First-principles data

CsTh2Te2S in P-3m1
functional: DFT (r2SCAN)
net moment: 0.00 μB per atom

As9BFeGa7O36 in P1
functional: r2SCAN+U
remark: the magnetic order is undecided
net moment: 0.09 μB per atom

Lu11AgTa4O28 in P1
functional: r2SCANh
net moment: 0.00 μB per atom

Hf3O12Sc4 in P1
functional: DFT (r2SCAN)
net moment: 0.00 μB per atom

B2C4CsN in C2/c
functional: r2SCAN+rVV10
net moment: 0.00 μB per atom

BrLi4SbSr2Te2 in P3m1
functional: r2SCAN+rVV10
net moment: 0.00 μB per atom

ErCuOS in R-3m
functional: DFT (r2SCAN)
remark: 4f moments left out
net moment: 0.00 μB per atom

Ag2ZnBe3Al2Te8 in P-4
functional: r2SCAN+rVV10
net moment: 0.00 μB per atom

Bi2O2Te in I4/mmm
functional: r2SCAN+rVV10
net moment: 0.00 μB per atom

K7LaIrTa7O24 in P1
functional: DFT (r2SCAN)
net moment: 0.00 μB per atom

Bi2CaSrZn in Cmc21
functional: r2SCAN+rVV10
net moment: 0.00 μB per atom

AsCsCuRb in Pmn21
functional: DFT (r2SCAN)
net moment: 0.00 μB per atom